First-principles data

| crystal | symmetry | case | method | remark | result |
|---|---|---|---|---|---|
| Co (cobalt) | R-3m | (0001) surface, 14.7 Å film | DFT (LDA) | doubtful | spin polarisation near the Fermi level -67.73 % |
| ErPdGa(001) surface | Pnma | 3.8 Å film | DFT-PBEsol | doubtful: differences from other cells or methods may come from unequal k-meshes, smearings or other settings | spin polarisation near the Fermi level -80.19 % |
| LaMn<sub>2</sub>BSi<sub>2</sub> | P4/mmm | - | hybrid DFT (HSE06) | doubtful: the cells may be in different spin or electronic states, so their differences needn't come from the stated change | spin polarisation near the Fermi level 44.30 %; largest spin moment on one atom 1.430 μB |
| rock-salt hafnium nitride | Fm-3m | Mn substitutional on Hf, 6.25% Mn | DFT-PBEsol | - | spin polarisation near the Fermi level 2.55 % |
| Co<sub>5</sub>NiAl<sub>6</sub> | Immm | - | DFT-PBEsol | - | spin polarisation near the Fermi level 7.76 %; largest spin moment on one atom 0.181 μB |
| Mg<sub>7</sub>TiH<sub>16</sub> | Fm-3m | neutral Ti self-interstitial, 24-atom cell | rMS-RPBEl | doubtful | spin polarisation near the Fermi level 21.32 % |
| Mg<sub>6</sub>MnGa<sub>2</sub>(10-10) surface | P-62m | 13.9 Å film | MS1 | not the ground state; doubtful | spin polarisation near the Fermi level -22.37 % |
| LaCr2Si2C | P4/mmm | neutral La vacancy, 24-atom cell | DFT (r2SCAN) | - | spin polarisation near the Fermi level -3.78 %; net spin moment of the cell 11.7 μB |